Simulation summary

SnFeSr₄O₈ in P4/mmm | r2SCAN meta-GGA | calculated band gap 0.00 eV
tetragonal UMn$_{2}$Ge$_{2}$ in I4/mmm, tetragonal | GGA-PBE | formation energy -0.19 eV/atom
trigonal SrZn$_{2}$As$_{2}$ in P$\bar{3}$m1, trigonal | HSE06 hybrid DFT | magnetic moment 0.00 μB/atom
monoclinic Mg$_{4}$Mn$_{5}$(AsO$_{4}$)$_{6}$ in Pc, monoclinic | r²SCAN+U | density 4.08 g/cm³ | energy above competing phases 15 meV/atom